Simulation summary

film of Y on CdZnTe2(110) / r²SCAN with HSE06 band edges (remark: this method failed a lab check: a barrier's change between two contacts on one III–V crystal; this method failed a lab check: a barrier's change between two nitrides or other such compounds on Si or Ge) / barrier height ΦBn 0.09 eV / barrier height ΦBp 1.39 eV